CH3CHCH2(ads) → CH3CCH2(ads) + H(ads) on Ti5Si3(0001) with mixed Si/Ti termination was studied in harmonic transition-state theory on r2SCAN+rVV10//rev-vdW-DF2 (remark: the same calculation in rev-vdW-DF2 missed its lab check on barriers; run without spin, with rev-vdW-DF2's change with spin added; the program warned about an electronic state), where its log10 of the rate constant of the forward reaction in s⁻¹ at 200 °C equals 6.7, its log10 of the rate constant of the forward reaction in s⁻¹ at 300 °C equals 7.8, its log10 of the rate constant of the forward reaction in s⁻¹ at 400 °C equals 8.5, its log10(k_rev/s⁻¹) at 300 °C, per site at unit coverages equals -4.1 and its log10 of the reaction probability per incident gas molecule at 300 °C equals 0.0.
the reaction Hf(CH3O)(MeCp)* → Hf(MeCp)* + CH3O* on Hf/N-terminated HfN(100) was studied in harmonic transition-state theory on RPBE//rev-vdW-DF2, where its log10 of the rate constant of the forward reaction in s⁻¹ at 200 °C equals -1.6, its log10 of the rate constant of the forward reaction in s⁻¹ at 300 °C equals 0.9, its log10 of the rate constant of the forward reaction in s⁻¹ at 400 °C equals 2.7 and its log10(k_rev/s⁻¹) at 300 °C, per site at unit coverages equals 3.2.
the reaction Pt(CH3)2(CO)2* → Pt(CH3)(CO)2* + CH3* on Si-terminated PtSi(011) (axes b < a < c) precovered with 2.5 H per nm² (1.58 nm² surface supercell) was studied in harmonic transition-state theory on r2SCAN+rVV10//rev-vdW-DF2 (remark: the same calculation in rev-vdW-DF2 missed its lab check on clean surfaces' barriers; it may split as it lands; may be too fast, as any rise to the separated fragments isn't counted), where its log10 of the rate constant of the forward reaction in s⁻¹ at 200 °C equals 11.2, its log10 of the rate constant of the forward reaction in s⁻¹ at 300 °C equals 11.3 and its log10 of the rate constant of the forward reaction in s⁻¹ at 400 °C equals 11.5.
Within harmonic transition-state theory on rev-vdW-DF2, the elementary step Ni(PF3)4* → Ni(PF3)3* + PF3* over (Ni,Si)-terminated NiSi(010) indexed with b < a < c (remark: this method missed its lab check on barriers; the surface itself rearranges; only an estimate, as no saddle converged) is found to have a log10 of the rate constant of the forward reaction in s⁻¹ at 200 °C of -2.1, a log10 of the rate constant of the forward reaction in s⁻¹ at 300 °C of 0.4, a log10 of the rate constant of the forward reaction in s⁻¹ at 400 °C of 2.2, a log10(k_rev/s⁻¹) at 300 °C, per site at unit coverages of -12.5 and a log10 of the reaction probability per incident gas molecule at 300 °C of -12.9.
Within harmonic transition-state theory on optB88-vdW//rev-vdW-DF2, the reaction Mo(N(CH3)2)4* + H* → Mo(N(CH3)2)3* + HN(CH3)2* on Si-terminated hexagonal MoSi2(10-11) (remark: the same calculation in rev-vdW-DF2 missed its lab check on barriers; only an estimate, as no saddle converged; further bonds break past the saddle) is found to have a common logarithm of the rate constant of the forward reaction in s⁻¹ per site, at 200 °C and unit coverages of 5.1, a common logarithm of the rate constant of the forward reaction in s⁻¹ per site, at 300 °C and unit coverages of 6.9, a common logarithm of the rate constant of the forward reaction in s⁻¹ per site, at 400 °C and unit coverages of 8.2 and a log10(k_rev/s⁻¹) at 300 °C, per site at unit coverages of -3.5.
Within harmonic transition-state theory on RPBE//rev-vdW-DF2, the reaction Ru(CH2CHCHCH2)(PhEt)* → Ru(PhEt)* + CH2CHCHCH2* on Ru(10-15) precovered with 11.8 H per nm² (1.69 nm² cell, PhEt: ethylbenzene) (remark: an adsorbate's ring lies on the surface, and has nearly left its metal; may be too fast, as any rise to the separated fragments isn't counted) is found to have a log10 of the rate constant of the forward reaction in s⁻¹ at 200 °C of 9.6, a log10 of the rate constant of the forward reaction in s⁻¹ at 300 °C of 10.3 and a log10 of the rate constant of the forward reaction in s⁻¹ at 400 °C of 10.7.
Within harmonic transition-state theory on r2SCAN+rVV10//rev-vdW-DF2, the reaction RhCp(CO)2* + O* → Rh(cyclo[CCHCHCHCH])(CO)2* + OH* on Rh(100) (remark: the same calculation in rev-vdW-DF2 missed its lab check on barriers; an adsorbate's ring lies on the surface, and has nearly left its metal) is found to have a common logarithm of the rate constant of the forward reaction in s⁻¹ per site, at 200 °C and unit coverages of -1.8, a common logarithm of the rate constant of the forward reaction in s⁻¹ per site, at 300 °C and unit coverages of 0.8, a common logarithm of the rate constant of the forward reaction in s⁻¹ per site, at 400 °C and unit coverages of 2.6 and a log10(k_rev/s⁻¹) at 300 °C, per site at unit coverages of -4.7.
the reaction between adsorbed Al(N(CH3)2)2 and adsorbed NiCl2 yielding Al(N(CH3)2)2Cl and NiCl adsorbates on aluminum-terminated Ni2Al3(10-11) was studied in harmonic transition-state theory on optB88-vdW//rev-vdW-DF2 (remark: the same calculation in rev-vdW-DF2 missed its lab check on barriers), where its common logarithm of the rate constant of the forward reaction in s⁻¹ per site, at 200 °C and unit coverages equals 6.7, its common logarithm of the rate constant of the forward reaction in s⁻¹ per site, at 300 °C and unit coverages equals 7.7, its common logarithm of the rate constant of the forward reaction in s⁻¹ per site, at 400 °C and unit coverages equals 8.4 and its log10(k_rev/s⁻¹) at 300 °C, per site at unit coverages equals 2.3.